Calculated properties

CdHg2S4Zn [P-42m, tetragonal] by DFT-PBEsol => mean electron effective mass 0.06 electron masses
Si3GeO8 [C2] by DFT-PBEsol => volume 15 Å³ per atom
beta-GaNi by revPBE => density of states within about 0.4 eV of the Fermi level 0.471 states/eV per atom
HgMg3S2Se2 [Pmm2, orthorhombic], Se_Hg (q = 0) center, 32-atom cell, μi = μi(pure element) by SevenNet-l3i5+D3(BJ) (machine-learned potential) => formation energy 1.4 eV
ordered Hf0.25Ti0.75Si [Pm, monoclinic], Al_Si center (site 1 of 4), 25% Al substitution by SCAN => density of states within about 0.4 eV of the Fermi level 0.475 states/eV per atom
AgAs4Co [P21/c, monoclinic] by DFT-PBEsol (remark: without LO-TO splitting) => highest zone-center phonon frequency 295 cm⁻¹
Cd6Mg2S3Se5 [Cm, monoclinic] by DFT-PBE => mean distance from Mg to its 4 nearest neighbours 2.568 Å
gamma-CMo [P-6m2, hexagonal] by PET-OMAD-S (machine-learned potential) => formation energy -0.2 eV per atom [measured: formation enthalpy = -0.0435 eV/atom (simple hexagonal, 298 K)]
ordered W0.5Mo0.5 [Cmmm, orthorhombic], (010) slab, film thickness 11.2 Å by MACE-MPA-0 (machine-learned potential) => surface energy 3.0 J/m²
cubic GaSb, Ga_Sb (q = 0) center, 32-atom supercell, Ga-rich conditions by PBE+D3 (remark: doubtful) => formation energy 0.3 eV
Ge2HfSi2Ti3 [Fmmm, orthorhombic] by DFT-PBEsol (remark: doubtful: it includes the strain energy of another functional's geometry) => energy of mixing from Ti2SiGe and Hf2SiGe in the Pmmm structure 18.41 meV/atom
TiSiC2 [P3m1] by DFT (LDA) => calculated widest gap near the Fermi level 0.372 eV, calculated gap between filled and empty levels 0.372 eV
ordered W0.5Mo0.5Se2 [P-3m1, trigonal], Nb_W center, sublattice concentration 1/6 by rev-vdW-DF2 => substitution energy -0.9 eV
C2HfSi [P63mc, hexagonal], As_C center (next to 1 Hf and 3 Si), with 6.25% arsenic and +0.8% equibiaxial strain parallel to (0001) in the ordered crystal's frame by DFT-PBE => calculated widest gap near the Fermi level 0.840 eV, calculated gap between filled and empty levels 0.000 eV
Rh2Sr [Fd-3m, cubic], C_i (q = 0) center, 24-atom supercell, Sr-rich conditions by optB88-vdW (remark: doubtful: it includes the strain energy of another functional's geometry) => formation energy 0.0 eV
AlInS3 [R3c, rhombohedral], Ge_In center, sublattice concentration 1/6 by DFT-PBE => substitution energy 1.2 eV
Mo2NbW2 [Fmmm, orthorhombic], (010) slab, film thickness 9.0 Å by DFT-PBEsol => surface energy 3.2 J/m²
MoS2Se2W [Pm, monoclinic] by PBE+D3(BJ) => hole mass (harmonic mean over directions) 0.812 m_e
Ge2N4Si [P21/m, monoclinic] by DFT-PBEsol => lattice constant a 7.879 Å, lattice constant b 3.022 Å, lattice constant c 7.911 Å
HfMoO5 [Pmc21, orthorhombic] by DFT-PBEsol => elastic Debye temperature 209.2 K
CsICl2 [R-3m], (11-20) surface, 12.0 Å film by DFT-PBEsol (remark: doubtful: it includes the strain energy of another functional's geometry) => surface energy 0.1 J/m²
Al3B2P5 [Cm, monoclinic], C_P center (next to 1 Al and 3 B), sublattice concentration 1/15 by DFT-PBE => substitution energy 2.8 eV
Sc4Ir7Si6 [Im-3m], Ti substituting for Sc, 1 in 8 by DFT-r2SCAN => density of states within about 0.4 eV of the Fermi level 0.405 states/eV per atom
ordered Mg0.5Zn0.5O [P3m1, trigonal], (11-20) slab, film thickness 4.9 Å by DFT (LDA) => electron affinity 3.8 eV
Al3As3N8 [Pm, monoclinic], H_i (q = 0) center, 28-site supercell by DFT-PBE => largest shift of a host atom 0.196 Å
HfNbO4 [P4/mmm, tetragonal] by PET-OMat-S (machine-learned potential) => volume 11 Å³ per atom
InAlPAs [Pmm2] by DFT (LDA) => lattice constant a 4.033 Å, lattice constant b 4.057 Å, lattice constant c 5.711 Å
sulvanite-type Cu3S4Ta, Sb_S center, sublattice concentration 1/16 by DFT-PBEsol (remark: doubtful) => net spin moment of the cell 0.489 μB, largest spin moment on one atom 0.050 μB
Mn [Fm-3m], (001) surface, 7.0 Å film by DFT-PBE (remark: doubtful) => mean distance to the nearest neighbour 2.415 Å, distance between the film's outermost nuclei 5.098 Å, shortest distance between two atoms 2.415 Å
ClNTi2 [P-6m2, hexagonal] by DFT (LDA) => calculated band gap 0.0 eV
karrooite (MgO5Ti2), (001) slab, film thickness 15.0 Å by DFT-PBEsol => ionization potential 6.1 eV
CdMg8O10Zn [C2/m, monoclinic] by DFT-PBEsol => hole mass (harmonic mean over directions) 2.071 m_e